Simulation summary

With r²SCAN+rVV10, we obtain for CrCsP₂S₄Se₃ [C2] an electron effective mass along [010] of 2.2 m_0, an electron effective mass at 3° from the a axis of 6.7 m_0 and an electron mass 3° off the ab-plane normal of 17 m_0.

With r2SCAN meta-GGA, we obtain for Gd₃BiRu₄O₁₄ (gadolinium bismuth ruthenium oxide) [R3̄m] an electron effective mass in the ab plane of 2.7 m_0 and an electron mass parallel to the c-axis of 1.8 m_0.